- tetragonal NbP [No. 109]: rev-vdW-DF2 minimum Nb-Nb distance 3.303 Å, d_min(Nb-P) 2.537 Å, minimum P-P distance 3.303 Å
- orthorhombic Nb2P [No. 51]: rev-vdW-DF2 minimum Nb-Nb distance 2.821 Å, d_min(Nb-P) 2.459 Å
- cubic Nb [No. 229], under (110)[1-11] shear, all other stress components relaxed: r²SCAN (remark: the structure may change to another form before the highest stress) smallest niobium–niobium separation at maximum stress between atoms that were neighbours at zero strain 2.72 Å, length of the longest original Nb–Nb bond at the stress maximum 3.59 Å
- hexagonal Nb5N6 [No. 193]: rev-vdW-DF2 minimum Nb-Nb distance 2.932 Å, minimum N-N distance 2.653 Å, d_min(N-Nb) 2.140 Å